Simulation summary

formula; space group; system; method; volume change [%]
tetragonal ScAgF4; P4/mmm; at p = 16 GPa; PBEsol; -16.42
trigonal LuLaO3; P-3m1; at p = 3 GPa; PBE; -2.239
MgCdSn2O6; R3; at 2.5 GPa; PBEsol; -1.706
tetragonal VTi2Hf2N5; I4/mmm; at p = 4 GPa; PBEsol; -1.347
tetragonal ordered CdSe0.4Te0.6; I-4m2; at p = 2 GPa; PBE; -4.498
D023 Al3Zr; I4/mmm; at p = 8 GPa; r2SCAN; -6.188
Lu2Bi2AsCl; P3m1; at 4 GPa; r2SCAN+D3(BJ); -8.662
tetragonal AlPd3Zr2Cl2; I-4m2; at p = 1 GPa; PBE+D3(BJ); -1.871
CaSnO3; R3m; at 4 GPa; LDA; -2.529
trigonal Sn2Bi2Au3Pt; P3m1; at p = 1 GPa; PBE; -1.220
tetragonal ordered W0.5Mo0.5O3; P4/mmm; at p = 5 GPa; PBEsol; -2.012
PbSnSSe; R3m; at 3 GPa; PBEsol; -4.626
trigonal SnPBr; P3m1; at p = 2 GPa; r2SCAN+rVV10; -6.107
tetragonal Cu4Nb2TiTa; P4mm; at p = 4 GPa; r2SCAN; -2.225
trigonal ordered Sc0.5Al0.5N; P3m1; at p = 20 GPa; PBEsol; -13.34
trigonal ordered Ge0.5Si2Sn0.5C2; P3m1; at p = 2 GPa; rev-vdW-DF2; -2.577
NaLiNb2O6; R3; at 12 GPa; PBE; -9.104
wurtzite MgTe; -; at p = 3 GPa; PBE; -7.284
tetragonal Mo2LaLiO8; I-4; at p = 4 GPa; PBEsol; -5.090
delta′-NbN; -; at p = 5 GPa; PBE; -1.517
tetragonal NiFe2Ru; P4/mmm; at p = 15 GPa; PBE; -8.242
rhombohedral ReMoS4; R3m; at p = 1.5 GPa; r2SCAN+D3(BJ); -3.257
trigonal Zn4CuMgO6; P3m1; at p = 4 GPa; PBE; -2.912
InTi2C MAX phase; -; at p = 9 GPa; PBEsol; -5.512